DFT results

formula & symmetry & method & cell volume per atom [Å^3/atom] \\
\hline
Li$_{8}$CoN$_{3}$ & C2/m & r2SCAN meta-GGA & 10.7 \\
Sc4AgAu5 & P4/mmm & r2SCAN meta-GGA & 18.9 \\
BaSr$_{2}$PbS$_{4}$ & Imma & r²SCAN+rVV10 & 28.4 \\
Fe$_{5}$Rh$_{3}$ & Cmmm & r2SCAN meta-GGA & 13.0 \\